DFT results

| compound | case | method | remark | ²⁷Al isotropic hyperfine coupling constant [MHz] | b(²⁷Al) = (A<sub>∥</sub> − A<sub>iso</sub>)/2 [MHz] |
|---|---|---|---|---|---|
| AlN | (V<sub>Al</sub> + O<sub>N</sub>) complex, charge 0, spin 1, about Cs symmetry, nucleus: Al with 4 N at 1.82 to 1.92 Å, 3.14 Å from the atom with the most spin, mean of 2 alike | r2SCAN on HSE06 geometries | the isotropic part lacks core polarization | -5.98 | -0.25 |